Sr3CaAg8 (C2)
functional: DFT-r2SCAN
average distance between Ca and its 16 nearest neighbours: 3.530 angstrom
average distance between Sr and its 16 nearest neighbours: 3.549 angstrom